Simulation summary

With ωB97M-V//ωB97X-D3(BJ), we obtain for the gas-phase dissociation LaCl2Br⁻ → LaCl2⁻ + Br (remark: not checked against measurements) a 0 K dissociation energy of 4.81 eV.
Calculations on the RuF⁺ + Cl dissociation pathway of isolated RuFCl⁺ with ωB97M-V//ωB97X-D3(BJ) (remark: not checked against measurements) yield a 0 K dissociation energy of 2.32 eV.
Calculations on the gas-phase dissociation SeH(OEt)⁺ → Se(OEt)⁺ + H with ωB97M-V//ωB97X-D3(BJ) (remark: not checked against measurements; the ion is at best metastable) yield a 0 K dissociation energy of 2.95 eV.
With ωB97M-V//ωB97X-D3(BJ), we obtain for SnH$_2$I$_2$⁺ → I⁺ + SnH$_2$I in the gas phase (remark: not checked against measurements) a 0 K dissociation energy of 3.78 eV.
With ωB97M-V//ωB97X-D3(BJ), we obtain for the gas-phase dissociation AlF3(thf)⁻ (rearranged) → AlF2(thf) + F⁻ (thf: tetrahydrofuran) (remark: not checked against measurements) a 0 K dissociation energy of 5.04 eV.
Calculations on the gas-phase fragmentation of the loose ion–neutral complex CF$_3$CH$_2$OCF$_2$CHF$_2$⁻ to H⁻ + CHF$_2$CF$_2$OCHCF$_3$ (parent molecule: 1,1,2,2-tetrafluoroethyl 2,2,2-trifluoroethyl ether) with ωB97M-V//ωB97X-D3(BJ) (remark: not checked against measurements) yield a 0 K dissociation energy of 4.28 eV.
With ωB97M-V//ωB97X-D3(BJ), we obtain for H⁻ formation from gas-phase ZnHF⁻ by neutral loss of ZnF (remark: not checked against measurements) a 0 K dissociation energy of 2.76 eV.
Calculations on CoHCl$_2$⁺(g) dissociating from its rearranged geometry to CoHCl(g) and Cl⁺(g) with ωB97M-V//ωB97X-D3(BJ) (remark: not checked against measurements) yield a 0 K dissociation energy of 7.54 eV.
With ωB97M-V//ωB97X-D3(BJ), we obtain for the gas-phase dissociation BCl(NH3)⁻ (in loosely held pieces) → B(NH3)⁻ (as loosely held pieces) + Cl (remark: not checked against measurements; the ion is at best metastable; a dipole-bound anion wouldn't show in this basis) a 0 K dissociation energy of 1.14 eV.
Calculations on the gas-phase dissociation Hf(NMe2)2(NEtMe)⁺ → Hf(NMe2)2 + NEtMe⁺ (rearranged) with ωB97M-V//ωB97X-D3(BJ) (remark: not checked against measurements) yield a 0 K dissociation energy of 3.61 eV.
Calculations on the gas-phase dissociation B(O)Me⁺ → BMe⁺ + O with ωB97M-V//ωB97X-D3(BJ) (remark: not checked against measurements) yield a 0 K dissociation energy of 6.03 eV.
With ωB97M-V//ωB97X-D3(BJ), we obtain for the gas-phase dissociation GaMe2(nBu)⁻ → GaMe2⁻ + nBu (remark: not checked against measurements; the ion is at best metastable) a 0 K dissociation energy of 1.96 eV.
Calculations on InH$_2$(NiPr$_2$)⁻(g) → InH$_2$⁻(g) + NiPr$_2$(g) with ωB97M-V//ωB97X-D3(BJ) (remark: not checked against measurements) yield a 0 K dissociation energy of 1.76 eV.
With ωB97M-V//ωB97X-D3(BJ), we obtain for the gas-phase reaction TeO$_2$(OH)$_2$⁻ → TeO(OH)$_2$⁻ + O (remark: not checked against measurements; unsure, as CCSD(T) disagrees) a 0 K dissociation energy of 3.24 eV.
With ωB97M-V//ωB97X-D3(BJ), we obtain for the gas-phase dissociation Hf(NMe2)(OH)⁺ → Hf(NMe2) + OH⁺ (remark: not checked against measurements) a 0 K dissociation energy of 12.42 eV.
With ωB97M-V//ωB97X-D3(BJ), we obtain for the gas-phase dissociation TiMeF2⁺ → TiF2⁺ + CH3 (remark: not checked against measurements) a 0 K dissociation energy of 2.19 eV.